Computed values

WC run on TiMnSb in P4/nmm, No. 129, (001) face, 12.1 Å film finished: density of states within about 0.2 eV of the Fermi energy = 0.525 states/eV per atom
MS-PBEl run on BaIr₂BAs in I4mm, No. 107, (100) face, 11.9 Å film finished: density of states within about 0.2 eV of the Fermi energy = 0.357 states/eV per atom
TASK run on Pt8Sn in I4/mmm, (110) surface, 11.8 Å film finished: density of states within about 0.2 eV of the Fermi energy = 1.000 states/eV per atom
DFT (r2SCAN) run on Hf2MoSi2 in P4/mbm, (100) surface, 13.2 Å film finished: density of states within about 0.2 eV of the Fermi energy = 0.611 states/eV per atom
r²SCAN+SOC run on Y₆PtZn₅ in Cmmm, No. 65, (010) face, 14.9 Å film finished: density of states within about 0.2 eV of the Fermi energy = 0.632 states/eV per atom
DFT (LDA) run on AgCuAu₂Sn₂ in Cmme, No. 67, (010) face, 6.6 Å film (remark: doubtful) finished: density of states within about 0.2 eV of the Fermi energy = 0.287 states/eV per atom
GAM run on BaCaAg₂Zn₂ in P-3m1, No. 164 finished: density of states within about 0.2 eV of the Fermi energy = 0.588 states/eV per atom
hybrid DFT (HSE06) run on Sc₃S₂ in R-3m, No. 166, (11-20) face, 7.1 Å film finished: density of states within about 0.2 eV of the Fermi energy = 0.565 states/eV per atom
OFR2 run on ordered In₀.₆Al₀.₄P in C2/m, No. 12 finished: density of states within about 0.2 eV of the Fermi energy = 0.456 states/eV per atom
DFT (LDA) run on NbRhAl2 in P4/mmm, (110) surface, 8.3 Å film finished: density of states within about 0.2 eV of the Fermi energy = 0.643 states/eV per atom
DFT (PBEsol) run on FeIr₂Ni₈ in C2/m, No. 12, (001) face, 10.9 Å film finished: density of states within about 0.2 eV of the Fermi energy = 1.404 states/eV per atom, spin polarization near the Fermi level = -35.79 %, highest spin moment of any atom = 2.853 Bohr magnetons
BEEF-vdW run on Ru₂Ni₂Cu in I4/mmm, No. 139, (110) face, 3.7 Å film finished: density of states within about 0.2 eV of the Fermi energy = 1.536 states/eV per atom